Computed values

Compound; System; Functional; Distortion energy of the surface on adsorption [eV]; Energy cost of distorting the adsorbate from its free geometry to its adsorbed geometry [eV]; Interaction energy between the distorted adsorbate and distorted surface [eV]; Adsorption energy contribution from nonlocal vdW correlation [eV]; ΔZPE of adsorption [eV]; Highest harmonic vibrational frequency of the adsorbate [cm^-1]
MeOH adsorbed on α-quartz SiO2(0001) with 9.7 geminal silanols per nm²; undissociated, 0.70 molecules/nm²; r²SCAN+rVV10; 0.30; 0.01; -0.96; -0.14; 0.07; 3494